Simulation summary

compound; space group; system; method; remark; ionisation energy [eV]
BAs; Fmm2; 2D form, 1 monolayer; rVV10; -; 4.97
hexagonal diamond Si; P6_3/mmc; (0001) surface, 12.6 Å film with H-terminated surfaces; HSE06@PBE; -; 4.86
Ga4N3Cl3; Cm; 2D form, 2-layer stack; PBE+D3(BJ); doubtful; 6.68
zincblende InN; -; (110) surface, film thickness 7.1 Å; optB88-vdW; -; 5.41
In4TeSeS2; Pm; sheet, 2 layers; HSE06@PBE; doubtful; 5.83
In2AlAs3; P3m1; (11-20) surface, film thickness 4.3 Å; DFT (PBE); -; 5.29
ordered Hf0.5Zr0.5O2; -; thin (001)-oriented layer, ~7 Å thick ({100} of the parent tetragonal lattice); hybrid DFT (HSE06); -; 6.87
In2GaAlN4; P3m1; (11-20) surface, 6.7 Å film; DFT (PBE); -; 5.45
SiS2; -; 2D form; r2SCAN+D3(BJ); -; 5.79
ZrO2; -; thin (100)-oriented layer, around 8 angstroms thick, outermost oxygen swapped out for selenium; PBE0@PBE; -; 7.31
TlGaSeTe; P4/mbm; (100) surface, 4.2 Å film; HSE06@PBE; -; 5.74
ordered MgS0.25Se0.75; P-6m2; (11-20) surface, film thickness 6.7 Å; DFT-LDA; -; 5.72
monoclinic GaAlO3; -; (100) surface, film thickness 17.7 Å; DFT (PBEsol); -; 6.92
Ga2AlPAs2; Imm2; (010) surface, film thickness 8.0 Å; DFT (PBE); -; 5.15
TiGeCSi; P3m1; (11-20) surface, film thickness 5.4 Å; DFT (PBE); -; 4.64
CdGeN2; P3m1; (11-20) surface, film thickness 4.9 Å; DFT (PBEsol); -; 5.34